Simulation summary

Calculations on the band of the Si-O stretch of OH bonded to Si (mixed with the motion of the slab's own bonds; bend of OH bonded to Si; the higher in wavenumber of 2 such; 2 modes per cell) at the reacting site after the step O-HfBr3* + H2O → O-HfBr2(OH)* + HBr (earlier: HfBr4 binds at O-H and loses Br as HBr) on low-cristobalite SiO2(101) (single-silanol coverage: 4.9 nm⁻²) (1.6 nm² surface cell) with r2SCAN+rVV10 (remark: such values missed their lab check in r2SCAN+rVV10; the product may have lower forms) yield a harmonic vibrational frequency of the band's lowest mode of 949 cm-1 and a maximum harmonic wavenumber among the band's modes of 954 cm-1.